- LiGeCl3 (space group R-3), gap: HSE06, wavelength: 589, thickness: 500: r2SCAN with independent particles and HSE06's gap IPA optical dielectric constant 3.24
- Sn2RbF5 (space group Imm2): an independent-particle absorption spectrum (r2SCAN+rVV10, shifted to HSE06's gap) IPA optical dielectric constant 3.22, polarization-dependent absorption edge shift 0.09 eV, theoretical optical absorption edge minus bandgap 0.06 eV
- Ti12Hg7Sr5O36 (space group P-1): r2SCAN with independent particles and HSE06's gap IPA optical dielectric constant 5.90, Abbe number Vd 13.8, polarization-dependent absorption edge shift 0.05 eV, linear absorption coefficient at a wavelength of 589 nm 0.00 per μm
- defect stannite cadmium indium telluride: r2SCAN+rVV10 with independent particles and r2SCAN+rVV10's gap IPA optical dielectric constant 9.15, polarization-dependent absorption edge shift 0.22 eV
- MgTe2O5 (space group Pbcn): r2SCAN with independent particles and HSE06's gap IPA optical dielectric constant 4.21, Abbe number Vd 20.0, polarization-dependent absorption edge shift 0.24 eV, linear absorption coefficient at a wavelength of 589 nm 0.00 per μm
- RbAg2HS2 (space group I4mm): r2SCAN with independent particles and r2SCAN's gap IPA optical dielectric constant 5.61, polarization-dependent absorption edge shift 0.04 eV
- ordered Sr0.5Ca0.5SiN2 (space group I-4), gap: HSE06, wavelength: 589, thickness: 500: r2SCAN with independent particles and HSE06's gap IPA optical dielectric constant 4.38
- Cd(HCO2)(OH) (space group Pmn21), gap: HSE06, wavelength: 589, thickness: 500: r2SCAN with independent particles and HSE06's gap IPA optical dielectric constant 2.86
- SiP2OF2 (space group P1): r2SCAN+rVV10 with independent particles and HSE06's gap IPA optical dielectric constant 5.38, polarization-dependent absorption edge shift 1.70 eV, theoretical maximum solar cell efficiency for a film 500 nm thick 31.2 %, linear absorption coefficient at a wavelength of 589 nm 1.61 per μm
- WMoSe4 (space group Pmma): r2SCAN+D4 with independent particles and r2SCAN+D4's gap IPA optical dielectric constant 13.23, polarization-dependent absorption edge shift 0.84 eV
- LiBeP (space group P4/nmm): r2SCAN+rVV10 with independent particles and HSE06's gap IPA optical dielectric constant 7.89, polarization-dependent absorption edge shift 0.19 eV, linear absorption coefficient at a wavelength of 589 nm 0.00 per μm
- GaTeCl (space group Pnnm): an independent-particle absorption spectrum (r2SCAN+D4, shifted to HSE06's gap) IPA optical dielectric constant 5.77, polarization-dependent absorption edge shift 0.21 eV, theoretical optical absorption edge minus bandgap 0.13 eV
- LiTaMoO6 (space group P-421m): r2SCAN with independent particles and G0W0's gap IPA optical dielectric constant 4.84, Abbe number Vd 24.4, polarization-dependent absorption edge shift 0.01 eV, linear absorption coefficient at a wavelength of 285 nm 0.15 per μm
- SrLi4P2 (space group R-3m): r2SCAN+rVV10 with independent particles and r2SCAN+rVV10's gap IPA optical dielectric constant 7.14, polarization-dependent absorption edge shift 0.01 eV
- barium metaantimonate (BaSb2O6) (space group P-31m): an independent-particle absorption spectrum (r2SCAN, shifted to HSE06's gap) IPA optical dielectric constant 3.19, Abbe number Vd 44.7, polarization-dependent absorption edge shift 0.02 eV, theoretical optical absorption edge minus bandgap 0.53 eV
- dicalcium nitride hydride (Ca2NH) (space group R-3m), gap: HSE06, wavelength: 589, thickness: 500: r2SCAN with independent particles and HSE06's gap IPA optical dielectric constant 4.64
- Hg6(PF6)Te4F3 (space group R3): r2SCAN with independent particles and HSE06's gap IPA optical dielectric constant 4.00, Abbe number Vd 11.0, polarization-dependent absorption edge shift 0.02 eV, linear absorption coefficient at a wavelength of 589 nm 0.00 per μm
- Cs2VOF5 (space group I4mm), gap: HSE06, wavelength: 589, thickness: 500: PBEsol with independent particles and HSE06's gap IPA optical dielectric constant 2.67
- SnRbF3 (space group Pmmn): an independent-particle absorption spectrum (r2SCAN+rVV10, shifted to HSE06's gap) IPA optical dielectric constant 2.69, polarization-dependent absorption edge shift 0.87 eV, theoretical optical absorption edge minus bandgap 0.18 eV
- γ-GaSe (space group R3m): r2SCAN+rVV10 with independent particles and HSE06's gap IPA optical dielectric constant 7.16, polarization-dependent absorption edge shift 1.27 eV, theoretical maximum solar cell efficiency for a film 500 nm thick 17.9 %, linear absorption coefficient at a wavelength of 589 nm 1.01 per μm; vs experimental value: GaSe (phase not stated): electronic permittivity = 7 (single crystal, optical dielectric constant)
- GeWO4 (space group P2/c): an independent-particle absorption spectrum (r2SCAN+D4, shifted to HSE06's gap) IPA optical dielectric constant 5.10, Abbe number Vd 14.4, polarization-dependent absorption edge shift 0.26 eV, linear absorption coefficient at a wavelength of 350 nm 6.65 per μm, theoretical optical absorption edge minus bandgap 0.11 eV
- Rb2VOF5 (space group I4mm): an independent-particle absorption spectrum (r2SCAN, shifted to HSE06's gap) IPA optical dielectric constant 2.50, Abbe number Vd 36.7, theoretical optical absorption edge minus bandgap 0.63 eV
- Rb2CuVS4 (space group Fddd): an independent-particle absorption spectrum (r2SCAN+rVV10, shifted to HSE06's gap) IPA optical dielectric constant 5.29, long-wavelength birefringence in the independent-particle approximation 0.249, n(0) (IPA) 2.30, polarization-dependent absorption edge shift 0.09 eV, theoretical optical absorption edge minus bandgap 0.33 eV
- GaO (space group Cmc21): r2SCAN+rVV10 with independent particles and HSE06's gap IPA optical dielectric constant 3.83, Abbe number Vd 15.3, polarization-dependent absorption edge shift 1.47 eV, theoretical maximum solar cell efficiency for a film 500 nm thick 4.7 %, linear absorption coefficient at a wavelength of 589 nm 0.00 per μm
- strontium monotelluride (SrTe) (space group P63/mmc): r2SCAN with independent particles and HSE06's gap IPA optical dielectric constant 5.27, Abbe number Vd 10.3, polarization-dependent absorption edge shift 0.04 eV, theoretical maximum solar cell efficiency for a film 500 nm thick 2.7 %, linear absorption coefficient at a wavelength of 589 nm 0.00 per μm
- Cs2AuSb (space group Cmcm): r2SCAN+rVV10 with independent particles and r2SCAN+rVV10's gap IPA optical dielectric constant 7.68, polarization-dependent absorption edge shift 0.14 eV
- CuKCO3 (space group P21/m): r2SCAN+rVV10 with independent particles and HSE06's gap IPA optical dielectric constant 3.19, Abbe number Vd 19.6, polarization-dependent absorption edge shift 1.01 eV, linear absorption coefficient at a wavelength of 589 nm 0.00 per μm
- Be10P2Se7 (space group I-4m2): an independent-particle absorption spectrum (r2SCAN+rVV10, shifted to HSE06's gap) IPA optical dielectric constant 6.32, long-wavelength birefringence in the independent-particle approximation 0.025, n(0) (IPA) 2.51, polarization-dependent absorption edge shift 2.26 eV, theoretical optical absorption edge minus bandgap 1.00 eV
- PbNaSeBr (space group P4/nmm), gap: HSE06, wavelength: 589, thickness: 500: r2SCAN with independent particles and HSE06's gap IPA optical dielectric constant 8.30
- Zn2CuCa2P3 (space group P63/mmc): r2SCAN+rVV10 with independent particles and HSE06's gap IPA optical dielectric constant 9.64, polarization-dependent absorption edge shift 0.49 eV, linear absorption coefficient at a wavelength of 589 nm 0.38 per μm
- TlAuC4N4 (space group C2/m), gap: HSE06, wavelength: 589, thickness: 500: r2SCAN with independent particles and HSE06's gap IPA optical dielectric constant 3.08
- Mo3Zn2O8 (space group P213): r2SCAN with independent particles and HSE06's gap IPA optical dielectric constant 7.23, polarization-dependent absorption edge shift 0.00 eV, theoretical maximum solar cell efficiency for a film 500 nm thick 15.8 %, linear absorption coefficient at a wavelength of 589 nm 0.00 per μm